Computed values

We ran HSE06 on Zr8C3N2 (C2/m) and found that its density of states within about 0.4 eV of the Fermi level is 0.309 states/eV per atom. We ran r²SCAN on nickel on the manganese site in TiMnRuSn (No. 216) (on 1 of 8 sublattice sites) and found that its density of states within about 0.4 eV of the Fermi level is 0.537 states/eV per atom, its spin polarisation near the Fermi level is -60.05 %, its net spin moment of the cell is 6.667 μB and its largest spin moment on one atom is 3.662 μB. When a neutral vacancy on the niobium sublattice (9-fold site) in Nb3Te2 (No. 139) (supercell size: 25 atoms) is calculated with r2SCAN+D3(BJ), the density of states within about 0.4 eV of the Fermi level is 0.568 states/eV per atom. We ran PBEsol on Ti4Co3IrRh4 (No. 13) and found that its density of states within about 0.4 eV of the Fermi level is 0.857 states/eV per atom and its energy of mixing from TiIrRh and TiCoRh in the P2/c structure is -5.927 meV/atom.